First-principles data

Formula	Case	Theory	Remark	Result
dangling bond of Si3≡Si• type near the Si(001)/HfO2 interface	0.7 Å into the Si from interface 2, the lower (001) face of Si against HfO2, total charge 0, reaction: Si-H + HF → Si-F + H2	HISS	one path at one site in one model; not checked against measurements	EIS − [E(neutral passivated site) + E(HF, gas)] -0.44 eV; saddle-point energy measured from the neutral passivated site and a gas-phase HF molecule at infinite separation 1.23 eV; energy of the final configuration relative to an isolated uncharged passivated centre and one HF molecule in vacuum -1.20 eV; ΔE of reaction, isolated reactants to isolated products -1.28 eV
interfacial As dangling bond (two Ga and one As back-bond) in Al2O3 on As-terminated GaAs(001)	1.6 Å into the GaAs from interface 2, the lower As-terminated (001) face of GaAs against Al2O3, total charge 0, reaction: among the atoms of As-H + HF, a step that breaks As-H, As-H, Ga-As and Al-F and forms As-As, As-H, Ga-H, Al-F, O-Al and Al-F	RPBE	one path at one site in one model; an end point may not be fully relaxed; the path dips below its start; not checked against measurements	EIS − [E(neutral passivated site) + E(HF, gas)] -1.01 eV
a Si dangling bond (backed by two Si and one Ge) near the interface of HfO2/SiO2 on Si0.75Ge0.25(001) strained to Si	0.4 Å into the Si0.75Ge0.25 from interface 1, the upper (001) face of Si0.75Ge0.25 against SiO2, total charge 0, reaction: Si-H + HF → Si-F + H2	DFT (r2SCAN)	one path at one site in one model; not checked against measurements	EIS − [E(neutral passivated site) + E(HF, gas)] -1.00 eV; saddle-point energy measured from the neutral passivated site and a gas-phase HF molecule at infinite separation 1.22 eV; energy of the final configuration relative to an isolated uncharged passivated centre and one HF molecule in vacuum -1.26 eV; ΔE of reaction, isolated reactants to isolated products -0.99 eV